## a-HfO<sub>2</sub>/a-In<sub>3</sub>GaZn<sub>2</sub>O<sub>8</sub> stack, O atom (bonded to 1 W at 1.78 Å and 1 Ga at 1.90 Å with an angle of 133°; bonded to the added W; 2.4 Å into the amorphous In3GaZn2O8 from the interface) at W on In's site with added H (charge +4; 4.5 Å into the amorphous In3GaZn2O8 from the interface) in a stack
r²SCAN ΔSCF on HSE06 geometries results
remark: atoms' shifts narrowly missed their lab check; one small model of the interface; includes a wider rearrangement of the stack
O 1s binding energy shift relative to the average inside the defect-free amorphous In<sub>3</sub>GaZn<sub>2</sub>O<sub>8</sub>: 1.63 eV

## gas-phase dissociation La(OH)(OEt)2⁻ → La(OH)(OEt) + OEt⁻
ωB97M-V//ωB97X-D3(BJ) results
remark: not checked against measurements
energy of dissociation at 0 K: 3.40 eV

## diamond cubic Si (Fd-3m), (Au<sub>Si</sub> + Ga<sub>Si</sub>) complex, charge +1, spin 1/2, about Cs symmetry, nucleus: Si with 4 Si at 2.35 to 2.36 Å, 3.75 Å from the atom with the most spin, mean of 2 alike
r²SCAN on HSE06 geometries results
net unpaired spin inside the atomic Voronoi polyhedron: 0.030 electrons

## Zn<sub>2</sub>SiO<sub>4</sub> glass, reaction Zn-O + H2 → Zn-H + H-O of one molecule with one Zn-O bond, at one 1.94 Å bond picked as typical, with the attacked Zn bonded to 4 O, and the leaving O to 1 Si and 2 Zn at angles of 101° and 134° to the bond, with the molecule beside it, before it reacts
r²SCAN+rVV10 results
remark: a learned potential made the glass
distance of the departing oxygen atom from the attacked zinc atom: 1.94 Å
Zn(attacked)–H(attacking, from the molecule) distance: 2.70 Å
attacking hydrogen–transferred hydrogen separation: 0.74 Å
O···H distance (leaving atom to transferred atom): 2.34 Å

## O vacancy with 2 H atoms added near the interface between amorphous SiO<sub>2</sub> and β-Ga<sub>2</sub>O<sub>3</sub>(-201), 1.0 Å into the β-Ga2O3 from interface 1
TASK results
remark: one site in one model; the passivant doesn't stay bonded at the defect; includes a wider rearrangement of the stack; its depth differs with its charge; the same calculation in HSE06 missed its lab check
(+4/+2) charge transition level above the VBM of β-Ga<sub>2</sub>O<sub>3</sub>: 1.46 eV

## reaction Si3H8* → SiH3SiHSiH3* + H* on Si-terminated PtSi(011) (axes b < a < c) precovered with 3.8 CH3 per nm², 1.58 nm² cell
harmonic transition-state theory on RPBE//rev-vdW-DF2 results
remark: the reactant is unbound in this method, so this means little
log10 of the forward rate coefficient in s⁻¹ at 200 °C: 9.0
log10 of the forward rate coefficient in s⁻¹ at 300 °C: 9.5
log10 of the forward rate coefficient in s⁻¹ at 400 °C: 9.8

## Al adatom at a close-packed V(110) step
transition-state theory on RPBE with PBEsol's prefactor results
remark: the same calculation in r2SCAN+rVV10 missed its lab check on barriers
step-edge diffusion hop rate per path along the lower side of the step at 25 °C: 5.8e+08 s⁻¹
step-edge diffusion hop rate per path along the lower side of the step at 100 °C: 3.4e+09 s⁻¹
step-edge diffusion hop rate per path along the lower side of the step at 250 °C: 2.6e+10 s⁻¹
step-edge diffusion hop rate per path along the lower side of the step at 400 °C: 7.9e+10 s⁻¹

## vacancy-compensated Ho-doped HfO<sub>2</sub> (monoclinic, P21/c) with 18.8% Ho on cation sites and 4.69% vacancies on O sites, stress-free, one quasi-random Hf26Ho6O61 cell
r²SCAN+rVV10 results
remark: not checked against measurements
smallest pseudocubic lattice constant: 5.169 Å
intermediate-length cell edge in the pseudocubic setting: 5.199 Å
pseudocubic long-axis length: 5.310 Å

## amorphous In-Zn oxide (In:Zn = 5:1), Zn atom (neighbours O at 1.98, 1.98, 2.00 and 2.04 Å; nearest metal In at 3.10 Å; 2.34 Å from the defect) at interstitial H (charge +1; as a hydroxyl; nearest metals Zn at 2.3 Å, Zn at 2.3 Å, In at 2.5 Å, In at 2.6 Å and In at 2.7 Å)
LAK on r²SCAN geometries results
remark: such values missed their lab check; a learned potential made the glass
C_Q(⁶⁷Zn): -16.9 MHz
asymmetry parameter η of the electric field gradient tensor: 0.24

## baddeleyite (ZrO<sub>2</sub>), (C<sub>O</sub> + Si<sub>Zr</sub>) complex, charge +3, spin 1/2, on the O site with 3 Zr at a mean 2.09 Å, about C1 symmetry, nucleus: Si with 4 O at 1.71 to 1.84 Å and 1 C at 1.85 Å, part of the defect, 1.85 Å from the atom with the most spin
hybrid DFT (HSE06) results
net unpaired spin inside the atomic Voronoi polyhedron: 0.024 electrons
atomic s spin population ρ<sub>s</sub> (PAW sphere): 0.006 electrons
integrated p spin density inside the atomic PAW sphere: 0.008 electrons
atomic d spin population ρ<sub>d</sub> (PAW sphere): 0.006 electrons

## gaseous GaMe2(OiPr), name: isopropoxodimethylgallium
binary-encounter-Bethe (BEB) theory on G0W0 levels//ωB97X-D3(BJ) results
remark: not checked against measurements
total electron-impact ionization cross section at 10 eV: 0.0329 Å²
total electron-impact ionization cross section at 12 eV: 0.598 Å²
total electron-impact ionization cross section at 15 eV: 2.43 Å²
total electron-impact ionization cross section at 20 eV: 7.00 Å²
total electron-impact ionization cross section at 30 eV: 13.5 Å²
total electron-impact ionization cross section at 50 eV: 18.9 Å²

## hydroxylated α-Al<sub>2</sub>O<sub>3</sub>(0001) (15.3 bridging OH nm⁻²), reaction O-H* + Sn(OMe)4 → O-Sn(OMe)3* + MeOH (first ligand exchange), 1.37 nm² cell
r²SCAN+rVV10 results
remark: charges from the smooth valence density
net charge on the reacting Sn atom from Bader analysis of the transition state: 2.46 e

## Ga-site-doped GaN (P63mc, [Zr]/([Zr]+[Ga]) = 2.78%, N_Zr = 1.2×10²¹ cm⁻³), periodic array of neutral dopants, at the undoped r2SCAN lattice, no spin-orbit coupling
LAK on r²SCAN geometries results
remark: not checked against measurements
Fermi-surface band velocity as a fraction of the undoped band's, corrected for folding by the dopant superlattice: 0.94
spectral weight of the unfolded band at the Fermi surface: 90 %
contribution of zirconium orbitals to the band on the Fermi surface (FS): 5.2 %
percentage contribution of the replaced atom to the undoped band at the Fermi level: 1.0 %

## SiO<sub>2</sub> (P4<sub>1</sub>2<sub>1</sub>2), α-cristobalite structure, in tension along [001], other stresses relaxed
DFT (r2SCAN) results
remark: past the peak, where the crystal may have given way; past the first instability in r2SCAN
true axial stress σ<sub>t</sub> under 52.5% tensile strain: 58.0 GPa

## bare Ge(111)-(2×2) surface with adatoms, reaction In(CH3)3(g) → In(CH3)2* + CH3* (dissociative adsorption; In(CH3)2 goes to the Ge rest atom and CH3 to the Ge adatom) at an adatom and the nearest rest atom (bare Ge and bare Ge), 1.66 nm² cell
RPBE//r²SCAN+rVV10 results
remark: r2SCAN+rVV10 missed its lab check on barriers
activation barrier relative to the adsorbed state: 0.23 eV
transition-state energy relative to the separated reactants: 0.24 eV
E<sub>a</sub>,rev: 0.97 eV

## amorphous indium-zinc oxide (1:2 In:Zn), Zn atom (bonded to 4 O; 2.94 Å from the defect) at an O vacancy with one H 2.9 Å away (charge -1; as H on metal; the missing O was bonded to 4 Zn; the metals nearest to the vacant site are Zn at 1.5 Å, Zn at 1.6 Å, Zn at 1.8 Å, Zn at 2.3 Å and Zn at 3.2 Å)
DFT (r2SCAN) results
remark: such values missed their lab check; a learned potential made the glass; it may ionize in a larger cell; metals trap two of the electrons, and in HSE06 such forms are almost never as stable as charge +1
C_Q(⁶⁷Zn): 34.5 MHz
asymmetry parameter η of the electric field gradient tensor: 0.21

## the aqueous conversion of [Co(H2PO4)3(H2O)3]⁻ (octahedral, quartet, ligand bound by 3 phosphoryl O, protonated at phosphoryl O ×6) to [Co(H2PO4)3(H2O)2]⁻ (trigonal bipyramidal, quartet, ligand bound by 3 phosphoryl O, protonated at phosphoryl O ×6), balanced by liquid water; ligand, in any protonation state: phosphate
PBE0-D3(BJ)/SMD//B3LYP-D4 with no outer waters results
remark: not checked against measurements
standard Gibbs free energy change at 25 °C: 11.4 kJ mol⁻¹

## monoclinic HfO<sub>2</sub>, (Ba<sub>Hf</sub> + Cu<sub>i</sub>) complex, charge +1, spin 1, about C1 symmetry, nucleus: O with 1 Cu at 1.90 Å, 2 Hf at 2.02 to 2.14 Å and 1 Ba at 2.44 Å, 1.9 Å from the atom with the most spin
DD-PBE0 on HSE06 geometries results
isotropic ¹⁷O hyperfine constant A<sub>iso</sub>: -19.6 MHz
A<sub>dip</sub>(¹⁷O) (A∥ = A<sub>iso</sub> + 2A_dip): -7.77 MHz
quadrupolar coupling constant χ of oxygen-17: -4.44 MHz
net unpaired spin inside the atomic Voronoi polyhedron: 0.088 electrons

## amorphous indium-gallium oxide (1:1 In:Ga), O atom (bonded to 2 In and 2 Ga; 3.36 Å from the defect) at an O vacancy (charge 0; the missing O was bonded to 3 In and 1 Ga; nearest metals In at 1.7 Å, In at 2.0 Å, In at 2.4 Å, Ga at 2.4 Å and Ga at 3.4 Å)
DFT (r2SCAN) results
remark: not checked against measurements; a learned potential made the glass; with the core hole its sign may differ
ΔE<sub>B</sub>(O 1s, initial state) with respect to the pristine-film O average: 0.27 eV
O 1s binding energy shift in the initial-state approximation, relative to the same atom without the defect: -0.16 eV

## h-BN (P6<sub>3</sub>/mmc), (O<sub>N</sub> + V<sub>B</sub>) complex, at the measured lattice, charge 0, C2v symmetry, atom: the defect's O, with 2 B as neighbours
DFT (r2SCAN) results
maximum eigenvalue of the atom's 3×3 on-site Hessian block (all other atoms frozen): 51.0 eV/Å²
middle eigenvalue of the on-site force-constant matrix with all other atoms held fixed: 26.4 eV/Å²
smallest eigenvalue of the on-site force-constant matrix with all other atoms held fixed: 5.15 eV/Å²

## hydroxylated bixbyite In<sub>2</sub>O<sub>3</sub>(111) substrate with 3.4 × 10¹⁴ bridging OH groups/cm², N atom (in C9H17N2Zr; bonded to 2 C and Zr, and to In of the surface) of the adsorbed product of the step O-H* + ZrCp(NMe2)3 → O-Zr(C5H5)(NMe2)2* + HNMe2, coverage 0.56 per nm²
r²SCAN on r²SCAN+rVV10 geometries results
remark: the product may have lower forms
Q<sub>Bader</sub> of N (ground state): -1.27 e
Bader charge on core-ionised N, counting the hole's positive charge: -1.20 e
gain in QTAIM electron population of the adsorbate due to the core hole (exaggerates the charge transfer): 0.25

## surface reaction HCOOH* → HCO* + OH* on the (0001) facet of Ru precovered with 1.3 1,3-CHD nm⁻², 1.59 nm² cell, chd: 1,3-cyclohexadiene
r²SCAN+rVV10//rev-vdW-DF2 results
remark: the same calculation in rev-vdW-DF2 missed its lab check on clean surfaces' barriers; an adsorbed state may be short-lived; the search may have missed a lower arrangement of the layer
reverse barrier height, E<sub>b</sub>,rev, from products at infinite separation on the surface: 0.86 eV

## amorphous multicomponent oxide with In, Ga and Zn cations in a mole ratio of 1:4:1, Ga atom (bonded to 4 O; 2.99 Å from the defect) at an O vacancy holding one H (charge +1; as H on metal; the missing O was bonded to 2 Ga and 1 Zn; nearest metals Zn at 1.6 Å, Ga at 1.7 Å, Ga at 3.1 Å, Ga at 3.1 Å and Ga at 3.3 Å)
DFT (r2SCAN) results
remark: such values missed their lab check; a learned potential made the glass
⁷¹Ga quadrupolar coupling constant C_Q: 11.2 MHz
asymmetry parameter η of the electric field gradient tensor: 0.44

## reaction Ni(CH3CH(CH3)NC(CH3)NC(CH3)CH3)(iPr-amd)* → Ni(iPr-amd)* + CH3CH(CH3)NC(CH3)NC(CH3)CH3* on Al-terminated NiAl(100), iPr-amd: N,N'-diisopropylacetamidinate
RPBE//rev-vdW-DF2 results
remark: this method puts whole depositions too far uphill
reaction energy E<sub>rxn</sub>, non-interacting separate adsorbates: -1.68 eV

## amorphous In-Ga-Zn oxide (In:Ga:Zn = 3:2:1), O atom (bonded to 3 In; 3.71 Å from the defect) at an O vacancy holding one H (charge -1; as H on metal; the missing O was bonded to 1 In, 1 Ga and 2 Zn; nearest metals Ga at 1.8 Å, Zn at 1.8 Å, In at 2.4 Å, Zn at 2.4 Å and Ga at 2.6 Å)
LAK on r²SCAN geometries results
remark: such values missed their lab check; a learned potential made the glass; it may ionize in a larger cell; metals trap two of the electrons, and in HSE06 such forms are almost never as stable as charge +1
¹⁷O quadrupolar coupling constant C_Q: 5.17 MHz

## Co in place of Cu at the θ-CuAl<sub>2</sub>(001) (Al-terminated)/TiN(001) coincidence interface, one solute atom per 0.72 nm², matched at 1:4 surface cells, rotated by 0°, TiN strained by 0.3% and 0.3%
DFT (r2SCAN) results
remark: not checked against measurements; an idealized interface, with no sites tried inside the TiN
substitutional-solute segregation energy to the CuAl<sub>2</sub> fracture surface from bulk CuAl<sub>2</sub> (negative for favorable segregation): -0.16 eV

## the reaction Al(CH3)2Cl* → Al(CH3)Cl* + CH3* on Al/Sc-terminated Al3Sc(111) precovered with 2.5 acac per nm², 2.03 nm² cell, acac: acetylacetonate
RPBE//rev-vdW-DF2 results
remark: the barrier may be too high, as the path starts above the reactants' lowest state
forward barrier E<sub>a</sub>,fwd, referenced to the adsorbed reactant: 1.15 eV
transition-state energy referenced to the vapour-phase reactant: 0.34 eV

## unsupported 3-cation-layer Hf<sub>0.5</sub>Zr<sub>0.5</sub>O<sub>2</sub> (101) slab cleaved from the tetragonal P42/nmc phase, indexed on a 3.6 × 3.6 × 5.2 Å cell, Hf and Zr in alternate planes, with 4 H2O taken up on each face per 45 Å² cell
HSE06 on r²SCAN+rVV10 geometries results
remark: not checked against measurements; the bare film is only metastable; it may have no barrier to the lower form; sensitive to the arrangement of H; only metastable
Δ(E<sub>vac</sub> − E<sub>VBM</sub>) relative to the bare film (bulk VBM, mean of the two faces): -1.78 eV

## Zr (P6<sub>3</sub>/mmc), interstitial B diffusion, in the slowest direction, along [001]
r²SCAN+rVV10 + harmonic transition-state theory on rescaled r²SCAN geometries and vibrations results
remark: the same calculation in r2SCAN missed its lab check on diffusivities
common logarithm of the diffusion constant in m² s⁻¹ at 100 °C: -27.8
common logarithm of the diffusion constant in m² s⁻¹ at 400 °C: -18.0
common logarithm of the diffusion constant in m² s⁻¹ at 800 °C: -13.5
diffusion activation energy Q (from the slope of the Arrhenius plot at 400 °C): 1.63 eV
common logarithm of the diffusion frequency factor D₀ in m²/s at 400 °C: -5.8

## amorphous Ga-Zn oxide (Ga:Zn = 5:1), O atom (bonded to 4 Ga; 3.01 Å from the defect) at an O vacancy (charge +2; the missing O was bonded to 3 Ga; nearest metals Ga at 1.8 Å, Ga at 2.0 Å, Ga at 2.4 Å, Ga at 3.2 Å and Ga at 3.2 Å)
HSE06 on r²SCAN geometries results
remark: such values missed their lab check; a learned potential made the glass
¹⁷O quadrupolar coupling constant C_Q: -3.09 MHz

## the aqueous cleavage of the Si-Si bond of Si(SiH3)2F-SiH3 (a cluster model of silicon) by water (helped by H3PO4), 3 further explicit waters, etchant at 1 mol/L, associative path
ωB97M-V/SMD//B3LYP-D4 results
remark: this method missed its lab check
ΔE<sub>elec</sub> of the reactant complex vs. separated reactants: -43.8 kJ mol⁻¹
E<sub>elec</sub> rel. to isolated reactants (TS1, Si-O formation, 2 × H transfer): 30.0 kJ mol⁻¹
electronic energy of adduct IM1 with respect to the separated reactants: 13.8 kJ mol⁻¹
electronic energy of TS2 (Si–Si bond cleavage) relative to separated reactants: 61.9 kJ mol⁻¹
relative electronic energy of the second intermediate (bond cleaved, new group at the center, separated reactants set to zero): 56.6 kJ mol⁻¹
electronic energy of TS3 (2 H transfers) relative to the separated reactants: 62.5 kJ mol⁻¹

## intact Si–N bond close to the Si<sub>3</sub>N<sub>4</sub>/polar-face Al<sub>0.25</sub>Ga<sub>0.75</sub>N interface, 1.1 Å into the amorphous Si3N4 from interface 2, the N face, (000-1), of Al0.25Ga0.75N against Si3N4, total charge 0, reaction: Si-N + HF → Si-F + H-N
r²SCAN+rVV10 results
remark: one path at one site in one model; the bonds that change differ from those named; may include a change elsewhere in the stack; not checked against measurements
initial-state energy on the reaction path, measured from the bare neutral site and isolated HF: -0.70 eV
energy at the top of the minimum-energy path relative to the unreacted neutral site and isolated HF: 2.45 eV
energy of the final state with respect to the neutral site plus free HF: -0.99 eV